Formula, Space group, Method, Remark, Energy of mixing from Cd3Zn2Te5 and Hg3Zn2Te5 in the Imm2 structure [meV/atom]
Cd2HgZn2Te5, #8, DFT-HSE06, doubtful: it includes the strain energy of another functional's geometry, 0.549